crystal & space group & case & method & remark & formation energy from the elements [eV/atom] \\
\hline
intermetallic Ti4ZnRh & P4/mmm & 1/1 superlattice & HSE06 & doubtful: it includes the strain energy of another functional's geometry & -0.47 \\
intermetallic TiGaRuIr & R-3m & 4/4 superlattice & vdW-DF2 & doubtful: it includes the strain energy of another functional's geometry & -0.48 \\
intermetallic HfTiCu3 & P21/m & 2/2 superlattice & r2SCAN & doubtful: it includes the strain energy of another functional's geometry & -0.13 \\
CrWNi6 & P4/mmm & 1 + 1 superlattice & r2SCAN & - & 0.14 \\
intermetallic Zr4RhFe & I422 & - & PBEsol & - & -0.36 \\
UAs2O6 & C2/m & - & MACE-MPA-0+D3(BJ) (machine-learned potential) & - & -2.18 \\
MgAuB4 & P6/mmm & 1 + 1 superlattice & r2SCAN & - & 0.25 \\
YGaSiGe & P4/mmm & 2 + 2 superlattice & TM & doubtful: it includes the strain energy of another functional's geometry & -0.50 \\